Computed values

We ran SevenNet-0 (machine-learned potential) on Ca2MgZn3O6 (space group R3) and found that its volume is 14.0 Å³ per atom.
When monoclinic Ge2NiPt3Si2 (space group Pm) ((001) in-plane biaxial strain of -3%) is calculated with GGA-PBE, the volume is 15.0 Å³ per atom.